DFT results

Calculations on Cd2 Cu1 In1 Se4 (Cm) (+2% equibiaxial strain in (010)) with DFT (PBEsol) (remark: without LO-TO splitting) yield a highest phonon wavenumber at q = 0 (without LO–TO splitting) of 197 cm^-1.
With DFT (r2SCAN), we obtain for ordered Hg0.5Mg0.5S0.25Te0.5Se0.25 (Amm2) (remark: without LO-TO splitting) a highest phonon wavenumber at q = 0 (without LO–TO splitting) of 312 cm^-1.
Calculations on YScN2 (Pmmn) (+1.5% biaxial strain in the (001) plane) with DFT (r2SCAN) (remark: without LO-TO splitting) yield a highest phonon wavenumber at q = 0 (without LO–TO splitting) of 581 cm^-1.
Calculations on Al2 In1 N1 Sb2 (Cm) (in the InGa2NSb2 lattice) with DFT (r2SCAN) (remark: without LO-TO splitting) yield a highest phonon wavenumber at q = 0 (without LO–TO splitting) of 643 cm^-1.
Calculations on Ti3MoIr2 (Cmmm) (-0.5% biaxial strain in the (001) plane) with MACE-MPA-0 (machine-learned potential) (remark: without LO-TO splitting) yield a highest phonon wavenumber at q = 0 (without LO–TO splitting) of 243 cm^-1.
Calculations on Al3Y2GaN6 (P-6m2) with DFT (PBEsol) (remark: without LO-TO splitting) yield a highest phonon wavenumber at q = 0 (without LO–TO splitting) of 744 cm^-1.
Calculations on SeTe2 (P1) (+1% biaxial strain in the (001) plane) with DFT (LDA) (remark: without LO-TO splitting) yield a highest phonon wavenumber at q = 0 (without LO–TO splitting) of 160 cm^-1.
Calculations on Ca1 Cs1 Cu1 Se2 (Cmme) with DFT (PBEsol) (remark: without LO-TO splitting) yield a highest phonon wavenumber at q = 0 (without LO–TO splitting) of 318 cm^-1.
With DFT (PBEsol), we obtain for K1 Rh1 Se2 (R-3m) (remark: without LO-TO splitting) a highest phonon wavenumber at q = 0 (without LO–TO splitting) of 235 cm^-1.
Calculations on alpha-PbO (P4/nmm) with optB88-vdW (remark: without LO-TO splitting) yield a highest phonon wavenumber at q = 0 (without LO–TO splitting) of 393 cm^-1.
Calculations on La2RuP (Amm2) with PET-OMAD-S (machine-learned potential) (remark: doubtful: it relaxed to a cell whose proportions differ from the given one's by over 8%; without LO-TO splitting) yield a highest phonon wavenumber at q = 0 (without LO–TO splitting) of 302 cm^-1.
Calculations on ordered CdSnAs0.5Sb1.5 (C2) (uniaxial strain ∥ [100]: +3%, transverse dimensions constant) with DFT (r2SCAN) (remark: without LO-TO splitting) yield a highest phonon wavenumber at q = 0 (without LO–TO splitting) of 194 cm^-1.